Within DFT (LDA), a two-dimensional (2D) nanosheet of trigonal InGaSSe (P3m1) (4-layer) (remark: doubtful) is found to have an electron affinity of 5.16 eV. A sheet of HfSHBr (R3m) (1 layer) was studied in MS1 (remark: doubtful), where its electron affinity equals 4.09 eV. Within DFT (LDA), a sheet of AsP is found to have an electron affinity of 4.25 eV. rhombohedral Ga₃Al₂P₃Sb₂(112̄0) surface (R3m) (thickness t = 8.1 Å) was studied in HISS+SOC (remark: doubtful: this k-mesh is coarse for a metal), where its electron affinity equals 3.93 eV. Within DFT-HSE06, monoclinic AgCdAlTe₃(010) surface (Cm) (thickness t = 8.9 Å) is found to have an electron affinity of 3.40 eV. Within DFT-HSE06, a two-dimensional (2D) nanosheet of Hf₂SnSe₆ is found to have an electron affinity of 5.51 eV. Within DFT-HSE06, the (010) surface of Ba5SnS6 (C2/m) (13.3 Å film) is found to have an electron affinity of 1.06 eV. rhombohedral YLuO₃(0001) surface (R3̄) (thickness t = 9.9 Å) was studied in DFT-r2SCAN, where its electron affinity equals 0.82 eV.